Calculated properties

formula & symmetry & system & theory & magnetization M [μB/atom] \\
\hline
PtNi4 & I4/m & -1.5% uniaxial strain along [110] & hybrid DFT (HSE06) & 0.8 \\
B2 cobalt monosilicide & - & - & AM05 & 0.2 \\
FeCoNiZnN & Pmmm & - & hybrid DFT (HSE06) & 0.8 \\
intermetallic TaRuFeZn & F$\bar{4}$3m & - & PBEsol+SOC & 0.2 \\
gamma′-tetracobalt nitride & - & biaxially strained by -1.5% in the (111) plane & AM05 & 1.2 \\
LaBiRuAlO6 & R3 & - & DFT (LDA) & 0.1 \\
intermetallic Sc$_{2}$CoGa & P4/mmm & - & hybrid DFT (HSE06) & 0.3 \\
Ta4TiCN4 & P3m1 & - & LDA (VWN) & 0.0 \\